formula, space group, theory, result
RhCeAsN, No. 129, r2SCAN, states at the Fermi level 0.62 per eV per atom
Sr8IrAg2, C2/m, r²SCAN+rVV10, magnetic moment 0.06 μB/atom